crystal & case & method & remark & shift of the vacuum level by the adsorbate (relative to the adsorbate-free surface) [eV] \\
\hline
OH-terminated m-ZrO2(001) (7.5 bridging OH nm⁻²) & adsorbed product of the step O-H* + ZrCp(NMe2)3 → O-Zr(C5H5)(NMe2)2* + HNMe2, adsorption density 0.93 nm⁻² & r²SCAN on r²SCAN+rVV10 geometries & the product may have lower forms & -0.46 \\